Simulation summary

optB88-vdW//rev-vdW-DF2 run on HCHO* dissociation to CH2* + O* at the (10-11) surface of ruthenium (remark: not checked against measurements) finished: ΔrE for separately adsorbed species = -0.86 eV
optB88-vdW//rev-vdW-DF2 run on MoOI2* dissociation to MoI2* + O* at the (110) surface of molybdenum (remark: this method puts whole depositions too far uphill; a bond is so stretched that an adsorbate may be little more than its pieces) finished: ΔrE for separately adsorbed species = -0.53 eV